First-principles data

WC gives trigonal Cd₃ZnS₃Te [P3m1] (remark: doubtful: it includes the strain energy of another functional's geometry) a formation energy from the elements of -0.53 eV per atom.
r2SCAN+D4 gives Bi2SbGaS6 [R3m] (remark: doubtful) a CBM effective mass of 0.33 m_e.
DFT-LDA gives monoclinic BiSbSe₃ [C2/m] (remark: doubtful: it includes the strain energy of another functional's geometry) a formation energy from the elements of 0.00 eV per atom.
PET-OMat-S (machine-learned potential) predicts that monoclinic Ag₂ZnSnSe₂Te₂ [C2] has a V/N of 30.1 Å3/atom.